DFT results

Task: estimate the TASK result for the rubidium thallium indium oxide Rb3Tl2InO6 (#12) (remark: doubtful).
Answer: hole mass (harmonic mean over directions) 1.806 m_e

Task: estimate the r2SCAN result for the rubidium potassium gold arsenide RbKAuAs (#40).
Answer: energy of formation -0.61 eV/atom

Q: What does SCAN+rVV10 give for the strontium tin lead silicide Sr2SnPbSi (#6) (under biaxial strain of -2.4% in the (010) plane)?
A: The density of states within about 0.2 eV of the Fermi level is 0.322 states/eV per atom.

Q: What does PBEsol+D4 give for Al2SSe2 (#44) (cell parameters taken from Ga2SSe2)?
A: The calculated smallest direct gap is 1.919 eV.

Task: estimate the LDA result for the magnesium selenide MgSe2 (#166) (under biaxial strain of +2.4% in the (0001) plane).
Answer: lowest optical phonon at the zone centre (negative if imaginary) 79.22 cm⁻¹

Task: estimate the r2SCAN+D3(BJ) result for the lithium gold aluminum sulfide LiAuAl2S4 (#82).
Answer: mean electron mass 0.27 m_e

Task: estimate the r2SCAN result for delta-AuSn (P63/mmc) (-0.5% uniaxial strain along [11-20]).
Answer: density of states within about 0.2 eV of the Fermi level 0.310 states/eV per atom, mean Fermi velocity 11.88 10⁵ m/s, Drude plasma energy (mean over directions) 7.396 eV and resistivity times mean free path, ρλ (mean over directions) 11.27 10⁻¹⁶ Ω m²

Task: estimate the PET-OMat-S (machine-learned potential) result for the magnesium cadmium telluride Mg3CdTe4 (#215) (pressurized to 1 GPa).
Answer: volume 34.0 Å³/atom

Q: What does AM05 give for the cobalt nickel germanide Co2NiGe2 (#160) (+0.8% [11-20] uniaxial strain)?
A: The density of states within about 0.2 eV of the Fermi level is 0.510 states/eV per atom.

Task: estimate the LDA result for CsNbO3 (R3m).
Answer: mean electron mass 1.15 m_e

Task: estimate the PET-OMAD-S+D3(BJ) (machine-learned potential) result for CsYSe2 (P-3m1).
Answer: lowest optical phonon at the zone centre (negative if imaginary) 53.33 cm⁻¹

Task: estimate the LDA result for intermetallic TaNbRu4Rh2 (#123).
Answer: energy of formation -0.30 eV/atom